First-principles data

| Compound | Symmetry | Functional | Result |
|---|---|---|---|
| CaCoB4 | Pbam | r2SCAN | resistivity times mean free path along worst axis 60.6 ×10⁻¹⁶ Ω m² |
| Sr2AlGe3 | Fmmm | r2SCAN | field gradient Vzz (Al) -0.83 ×10²¹ V/m²; field gradient's asymmetry (Al) 0.60; quadrupole coupling size (Al) 2.93 MHz; highest NQR line (Al) 0.828 MHz |